Calculated properties

amorphous In-Zn oxide (In:Zn = 2:1), O atom (neighbours In at 2.04 Å (which has 5 O), In at 2.10 Å (5 O), In at 2.10 Å (5 O); 3.03 Å from the defect) at an O vacancy (charge +2; the missing O was bonded to 4 In and 1 Zn; nearest metals Zn at 2.3 Å, In at 2.4 Å, In at 2.4 Å, In at 2.5 Å and In at 2.8 Å)
functional: HSE06 ΔSCF on r2SCAN geometries
remark: not checked against measurements; a learned potential made the glass; includes a lasting rearrangement of the glass; without the cell's charged background, about 0.2 eV higher per unit of positive charge
core-level O 1s binding-energy shift (relative to its element's mean in the defect-free film): -0.20 eV

SiH₃ adsorbate on Rh(111) predosed with 1.3 hfac per square nanometre, 1.57 nm² cell, hfac: hexafluoroacetylacetonate
functional: rev-vdW-DF2
remark: this method missed its lab check on clean surfaces
formation energy (against SiH4(g) and H2(g)): -2.40 eV

the product complex of the gas-phase silylation MoOF4 + SiHCl3 → MoO(SiCl3)F3 + HF, singlet
functional: PW6B95-D3(BJ)//ωB97X-D3(BJ)
remark: not checked against measurements
enthalpy at 298 K relative to the separated reactants: 63.8 kJ/mol

amorphous oxide of In and Ga in the atomic ratio 1:5, O atom (neighbours Ga at 1.82 Å (which has 4 O), Ga at 1.92 Å (5 O), Ga at 2.02 Å (5 O)), pristine, quenched model 8
functional: r2SCAN ΔSCF
remark: not checked against measurements; a learned potential made the glass
core-level O 1s binding-energy shift (relative to its element's mean in the defect-free film): -0.40 eV

hydroxylated monoclinic HfO2(001), with 7.6 bridging OH per nm², Cl atom (bonded to Hf of the surface; accepting an H bond from O) of reacted HCl (split into Cl (on Hf) and H (on O)), coverage 0.95 per nm²
functional: PBEsol ΔSCF on r2SCAN+rVV10 geometries
remark: not checked against measurements; other products may be lower
core-level Cl 2p3/2 binding-energy shift (relative to Cl bonded to H in gaseous HCl): -4.19 eV

CH₃CH₂CH₂CH₃* → CH₃CH₂CH₂CH₂* + H*, Al/Cu-terminated θ-CuAl₂(101)
functional: harmonic transition-state theory on rev-vdW-DF2
remark: this method missed its lab check on barriers
log10 of the forward rate constant in s⁻¹ (200 °C): -3.6
log10 of the forward rate constant in s⁻¹ (300 °C): -1.0
log10 of the forward rate constant in s⁻¹ (400 °C): 0.9
log10 of the backward rate constant in s⁻¹ (300 °C, per site at unit coverages): 0.8
log10 of the reaction probability per collision from the gas (300 °C): -13.5

shorted capacitor of (0001)-oriented wurtzite-type GaN with (001)-oriented, SrO-terminated SrVO₃ electrodes, cubic-phase perovskite SrVO₃ strained onto a film of 8 cation planes, atomically abrupt contacts, single-domain state
functional: PBEsol with a finer k-mesh on r2SCAN+rVV10 geometries
remark: the same calculation in HSE06 missed its lab check; an electrode reconstructed; sensitive to spin; carriers spilled into the film in r2SCAN+rVV10, so barriers and fields reflect a pinned band edge, not the interface; in GaN, electron barriers came out too high and hole barriers too low
electron barrier (interface that the polarization points away from): 2.20 eV
electron barrier (interface that the polarization points toward): -0.55 eV
hole barrier (interface that the polarization points away from): -0.31 eV
hole barrier (interface that the polarization points toward): 2.45 eV

β-Si₃N₄(0001) bearing 6.0 NH₂ groups and 6.0 NH groups per nm², reaction N-SiHCl2* + NH2 → N-SiHCl(NH2)* + Cl (ligand's substitution by a radical; following N-H* + SiHCl3 → N-SiHCl2* + HCl; the grafted Si is bonded to one NH of the surface), surface cell area 1.50 nm²
functional: r2SCAN+rVV10
length of the new Si-N bond in the product: 1.71 Å